Computed values

crystal	symmetry	theory	remark	result
Cd₂As₃I	C2/c	PBEsol	-	electron effective mass m* 0.24 m_0
Sn₂W₃Mo₃	R3̄	SevenNet-l3i5 (machine-learned potential)	without LO-TO splitting	highest optical phonon frequency at Γ 236 1/cm